DFT results

r2SCAN+rVV10 with HSE06 band edges run on ordered CdSnAs0.5P1.5 [C2, No. 5], arsenic-site oxygen (OAs), growth conditions giving the lowest defect formation energy (remark: further charges may be stable) finished: formation energy with the Fermi level at midgap = 1.78 eV
r2SCAN with HSE06 band edges run on Cu2HgSnSeS3 [Cm], La on Hg's site, in the growth that favours it most finished: formation energy with the Fermi level at midgap = 1.24 eV